Calculated properties

Compound; System; Theory; Remark; Result
wurtzite GaN alloyed with Be and Si at 4.17% and 4.17% of the cation sites, respectively; fully relaxed, single Ga44Be2Si2N48 SQS, single domain; r2SCAN meta-GGA; not checked against measurements; "piezoelectric constant e33 0.68 C/m²; piezoelectric constant e31 -0.38 C/m²; piezoelectric constant e15 -0.25 C/m²; piezoelectric constant e31,f of a clamped film -0.54 C/m²"
gas-phase protolysis Co(EtCp)2 + HI → Co(EtCp)I + EtCpH; EtCpH: 1-ethylcyclopentadiene; ωB97X-D3(BJ); -; "transition-state entropy at 298 K and 1 bar (relative to the separated reactants, doublet path, step 1 of 2) -153.6 J/(mol K); zero-point contribution to the transition-state enthalpy (relative to the separated reactants, doublet path, step 1 of 2) 3.4 kJ/mol"
a free-standing (001) film of 3 cation layers cut from polar orthorhombic (Pca21) ZrO2; polar axis c, bare; one-shot HSE06 on r²SCAN+rVV10 orbitals and geometries; not checked against measurements; energy of the crystal that it was cut from relative to the bulk monoclinic (P21/c) phase 62.4 meV per cation
the gas-phase protolysis SiH(N(CH3)2)3 + CH3OH → Si(N(CH3)2)3(OCH3) + H2; -; ωB97X-D3(BJ); -; "activation entropy at 298 K and 1 bar (from separated reactants, singlet path) -184.4 J/(mol K); zero-point contribution to the activation enthalpy (from separated reactants, singlet path) -1.8 kJ/mol"
gaseous WOCl4(C2H4); name: tetrachloro(ethylene)oxotungsten; binary-encounter-Bethe (BEB) theory on G0W0 levels//ωB97X-D3(BJ); not checked against measurements; "total electron-impact ionization cross section at 100 eV 24.1 Å²; total electron-impact ionization cross section at 200 eV 19.0 Å²; total electron-impact ionization cross section at 500 eV 11.0 Å²; total electron-impact ionization cross section at 1000 eV 6.67 Å²"
AlN(10-10) with NH2 and H coadsorbed one per site on all first-layer Al and N atoms respectively; band of the Al-N stretch of NH2 bonded to Al and Hf (one mode per cell) at the reacting site after the step N-H* + Hf(NMe2)4 → N-Hf(NMe2)3* + HNMe2, A_cell = 0.9 nm²; DFT (PBEsol); the product may have lower forms; harmonic wavenumber 665 cm-1
baddeleyite-type hafnium dioxide; point defect Se_O, charge +3, spin 1/2, on the O site with 3 Hf at a mean 2.08 Å, about C1 symmetry, nucleus: Se with 2 O at 1.93 to 1.98 Å and 3 Hf at 2.55 to 2.83 Å, part of the defect and with the most spin; DD-PBE0 on HSE06 geometries; this charge is never the stable one; net spin on the atom (in its Voronoi cell) 0.465 electrons
Co(EtCp)2 adsorbed on Si-terminated CoSi2(111) precovered with 2.7 N(CH3)2 per nm²; lateral cell area: 1.49 nm²; optB88-vdW//rev-vdW-DF2; "the same calculation in rev-vdW-DF2 missed its lab check on clean surfaces; includes a transfer of charge that depends on the cell, and is probably overstated"; change in adsorption energy from the clean surface (positive if weaker) 0.30 eV